DFT results

Compound & Case & Functional & Average B–N bond length over 2 bonds to the defect B [angstrom] \\
\hline
c-BN & B_i defect, charge +1, D2d symmetry & RPBE at r²SCAN's lattice & 1.429 \\